Calculated properties

Calculations on Mo2NbW(010) [#35] (9.1 Å film) with DFT (LDA) yield a work function of 4.84 eV.
Calculations on a sheet of BiSb3Ta4Se16 with DFT-PBEsol yield a work function of 5.42 eV.
With r2SCAN+rVV10, we obtain for the point defect Ge_Te× in a sheet of Ge4S2SeTe (32-atom cell) a work function of 4.49 eV.
Calculations on a neutral Sb-on-Ge antisite in a sheet of GeSb2Se2Te2 (28-atom cell) with DFT-r2SCAN (remark: doubtful) yield a work function of 3.95 eV.
With rSCAN, we obtain for Al3Pt2(10-10) [#164] (3.6 Å film) a work function of 4.70 eV.
With DFT-PBEsol, we obtain for Pt2Mo-type Ni2V(100) (7.5 Å film) a work function of 4.52 eV.
Calculations on FeS(001) [#62] (5.6 Å film) with WC (remark: doubtful) yield a work function of 5.24 eV.
Calculations on GeSi5Ta3(001) [#5] (6.6 Å film) with DFT-PBEsol yield a work function of 4.31 eV.